Calculated properties

Formula & Space group & Theory & Bulk modulus K [GPa] \\
\hline
Nd2PdGe3 & Pmm2, #25 & DFT-r2SCAN & 89 \\